DFT results

amorphous InGaZnO4 of low density (5.24 g/cm³), Zn atom (bonded to 4 O; 3.14 Å from the defect) at interstitial H (charge -1; as H on metal; nearest metals Zn at 1.6 Å, Zn at 1.7 Å, Ga at 3.0 Å, In at 3.1 Å and Zn at 3.1 Å) by DFT (r2SCAN) (remark: such values missed their lab check; a learned potential made the glass; usually not the lowest form at this charge; includes a lasting rearrangement of the glass) -> ⁶⁷Zn quadrupolar coupling constant C_Q -16.4 MHz, asymmetry parameter of the nuclear quadrupole interaction 0.34
a-InGaZnO (In:Ga:Zn = 1:1:2), Zn atom (bonded to 5 O at 1.90 to 2.19 Å), sample 4, generated by quenching, no defect introduced by HSE06 on r2SCAN geometries (remark: such values missed their lab check; a learned potential made the glass) -> ⁶⁷Zn quadrupolar coupling constant C_Q -24.2 MHz
amorphous oxide of In and Zn in the atomic ratio 1:3, Zn atom (bonded to 4 O; 3.08 Å from the defect) at an O vacancy holding two H (charge 0; as two H on metals; the missing O was bonded to 2 In and 2 Zn; nearest metals Zn at 1.9 Å, Zn at 2.3 Å, In at 2.4 Å, In at 2.6 Å and Zn at 2.7 Å) by HSE06 on r2SCAN geometries (remark: such values missed their lab check; a learned potential made the glass; includes a lasting rearrangement of the glass) -> ⁶⁷Zn quadrupolar coupling constant C_Q -27.2 MHz